PBEsol predicts that the (010) surface of orthorhombic NiSi (nickel monosilicide) (Pmmn) (16.3 Å thick layer) has an average nearest-neighbor distance of 2.318 Å, an extent of the slab's atomic coordinates along the surface normal of 14.66 Å and a smallest interatomic separation of 2.256 Å. PBE predicts that the (100) surface of Cd2Zn3Se4Te (Imm2) (4.2 Å film) has an average nearest-neighbor distance of 2.479 Å, an extent of the slab's atomic coordinates along the surface normal of 3.102 Å and a smallest interatomic separation of 2.395 Å. PBE+D3(BJ) gives a two-dimensional (2D) nanosheet of trigonal TiSeTe (P3m1) (2-layer-thick film) an average nearest-neighbor distance of 2.609 Å, a thickness between the outermost atoms of 9.575 Å and a mean spacing of neighbouring layers of 6.260 Å. PBE gives cubic zirconium carbide (001) (14.1 Å thick layer) an average nearest-neighbor distance of 2.303 Å, an extent of the slab's atomic coordinates along the surface normal of 11.74 Å and a smallest interatomic separation of 2.240 Å. r2SCAN gives rhombohedral In₅P₂AsSb₂ (112̄0) (R3m) (6.5 Å thick layer) an average nearest-neighbor distance of 2.628 Å, an extent of the slab's atomic coordinates along the surface normal of 5.252 Å and a smallest interatomic separation of 2.518 Å. PBE gives the (110) surface of NbMoCr2N2 (P4mm) (6.4 Å film) (remark: doubtful) an average nearest-neighbor distance of 1.996 Å, an extent of the slab's atomic coordinates along the surface normal of 4.667 Å and a smallest interatomic separation of 1.903 Å. PBEsol predicts that monoclinic Ni₃Al₄ (110) (C2/m) (10.9 Å thick layer) has an average nearest-neighbor distance of 2.360 Å, an extent of the slab's atomic coordinates along the surface normal of 9.216 Å and a smallest interatomic separation of 2.308 Å. PBE+D3(BJ) predicts that a two-dimensional (2D) nanosheet of trigonal Ga₂SeS (P3m1) (number of layers: 1) has an average nearest-neighbor distance of 2.411 Å, a thickness between the outermost atoms of 4.726 Å and a unit cell dimension a of 3.680 Å. PBEsol gives orthorhombic WSiGe (010) (Pmmn) (12.0 Å thick layer) an average nearest-neighbor distance of 2.600 Å, an extent of the slab's atomic coordinates along the surface normal of 10.94 Å and a smallest interatomic separation of 2.501 Å. PBEsol predicts that Heusler Co₂MnSi (110) (5.9 Å thick layer) has an average nearest-neighbor distance of 2.350 Å, an extent of the slab's atomic coordinates along the surface normal of 4.141 Å and a smallest interatomic separation of 2.279 Å. PBEsol gives monoclinic GaAlO₃ (001) (11.1 Å thick layer) an average nearest-neighbor distance of 1.790 Å, an extent of the slab's atomic coordinates along the surface normal of 10.12 Å and a smallest interatomic separation of 1.740 Å. PBEsol gives the (010) surface of CoNiSi2 (Pmn21) (5.2 Å film) an average nearest-neighbor distance of 2.260 Å, an extent of the slab's atomic coordinates along the surface normal of 4.316 Å and a smallest interatomic separation of 2.252 Å. PBE+D3(BJ) gives a sheet of hexagonal GaTe (P63/mmc) (3 layers) an average nearest-neighbor distance of 2.564 Å, a thickness between the outermost atoms of 21.74 Å and a mean spacing of neighbouring layers of 8.361 Å. PBEsol gives a film with its surfaces parallel to the (001) planes of PtNi₂ (≈12-Å-thick layer, film plane {110} in the underlying cubic frame, outermost Ni exchanged for Pd) an average nearest-neighbor distance of 2.563 Å, a thickness between the outermost atoms of 10.72 Å and a nearest-neighbour distance from a substitution site to the rest of the slab of 2.680 Å. PBEsol predicts that monoclinic AuIn₄ (100) (C2/m) (9.2 Å thick layer) has an average nearest-neighbor distance of 2.854 Å, an extent of the slab's atomic coordinates along the surface normal of 8.078 Å and a smallest interatomic separation of 2.742 Å. PBE predicts that orthorhombic TaWN₂ (100) (Imm2) (8.8 Å thick layer) has an average nearest-neighbor distance of 2.141 Å, an extent of the slab's atomic coordinates along the surface normal of 7.158 Å and a smallest interatomic separation of 2.070 Å.